Within LAK on r2SCAN geometries, an O atom (bonded to 3 Ga; 3.39 Å from the defect) at interstitial H (charge -1; as H on metal; nearest metals Zn at 1.7 Å, In at 1.9 Å, Ga at 2.9 Å, In at 3.1 Å and Ga at 3.5 Å) in non-crystalline InGaZnO4 formed by cooling at 270 kelvin per picosecond (remark: such values missed their lab check; a learned potential made the glass; usually not the lowest form at this charge; includes a lasting rearrangement of the glass) is found to have a NQCC C_Q for ¹⁷O of 5.06 MHz.